4H-SiC [P63mc], Al on Si's site next to Cl on C's site, 4H polytype, charge +1, spin 1/2, on the hexagonal site of C and the hexagonal site of Si, about Cs symmetry, nucleus: Cl with 3 Si at 2.24 to 2.48 Å and 1 Al at 2.30 Å, part of the defect, 2.48 Å from the atom with the most spin | PBEsol on HSE06 geometries | quadrupole coupling eQVzz/h of ³⁵Cl: 11.4 MHz | net spin on the atom (in its Voronoi cell): 0.022 electrons
arsenic dangling bond (backed by two gallium atoms and one indium atom) with added chlorine near the interface of In0.5Ga0.5As(110) with Al2O3, 0.6 Å below interface 1 on the In0.5Ga0.5As side, top Al2O3/In0.5Ga0.5As(110) interface | r²SCAN (remark: one site in one model; the defect moves or rebonds away from this site; the site was built around H, so may be tight; a lower structure may be missing; the passivant doesn't stay bonded at the defect; not checked against measurements) | binding energy (positive if bound) relative to a free Cl atom (charge 0 before and after): 2.58 eV | binding energy (positive if bound) relative to a free Cl atom (Fermi level at the VBM of In0.5Ga0.5As): 2.39 eV